{"formula": "MgAuP (magnesium gold phosphide)", "sg": "No. 129", "xc": "TPSS", "near-Fermi-level density of states (DOS, window half-width ≈ 0.2 eV) [states/eV per atom]": 0.097}
{"formula": "VO₂At", "sg": "No. 63", "xc": "rVV10", "near-Fermi-level density of states (DOS, window half-width ≈ 0.2 eV) [states/eV per atom]": 0.331, "spin polarization around the Fermi energy [%]": 53.32, "largest on-site spin moment [μ_B]": 0.795}
{"formula": "La4Au3Ge", "sg": "Pmm2", "xc": "optB88-vdW", "remark": "doubtful: it includes the strain energy of another functional's geometry", "formation energy [eV/atom]": -0.80}
{"formula": "Cu2HgGeTe2SSe", "sg": "Cm", "case": "-2.4% uniaxial strain along [001]", "xc": "DFT (PBEsol)", "frequency of the lowest Γ-point optical mode (negative values denote imaginary frequencies) [cm-1]": 28.40}
{"formula": "ScZrSnN", "sg": "P63mc", "xc": "DFT (r2SCAN)", "near-Fermi-level density of states (DOS, window half-width ≈ 0.2 eV) [states/eV per atom]": 0.377}
{"formula": "AlGa₃GeAs₂Se", "sg": "No. 8", "xc": "AK13", "orientationally averaged effective hole mass (harmonic average) [m_e]": 0.345}
{"formula": "ErWO₄ (erbium tungsten oxide)", "sg": "No. 65", "xc": "MACE-MPA-0 (machine-learned potential)", "bulk modulus K [GPa]": 176}
{"formula": "CaNi₂B₂ (calcium nickel boride)", "sg": "No. 15", "xc": "DFT (PBEsol)", "V/N [A^3/atom]": 11.9}
{"formula": "W3MoSe2Te6", "sg": "P3m1", "xc": "hybrid DFT (HSE06)", "calculated minimum direct energy gap [eV]": 0.601}
{"formula": "NbSnSSe₃", "sg": "No. 156", "xc": "DFT (LDA)", "near-Fermi-level density of states (DOS, window half-width ≈ 0.2 eV) [states/eV per atom]": 0.623}
{"formula": "LaZrSi₃ (lanthanum zirconium silicide)", "sg": "No. 194", "xc": "hybrid DFT (HSE06)", "near-Fermi-level density of states (DOS, window half-width ≈ 0.2 eV) [states/eV per atom]": 0.194}
{"formula": "Sr₂Mg₂HfScAu₄", "sg": "No. 21", "case": "at the lattice parameters of Sr₂Mg₂HfScPt₄", "xc": "PET-OMat-S (machine-learned potential)", "remark": "without LO-TO splitting", "highest Γ-point phonon frequency [cm-1]": 297}